DFT results

[PBEsol] Mn₂ZnC [P6₃/mmc]: B0 = 171 GPa